Calculated properties

We ran PBEsol on Si: the Si(001) surface with 1 As, 2 B and 1 H added, structure b623df and found that its energy relative to the starting structure is -4.42 eV.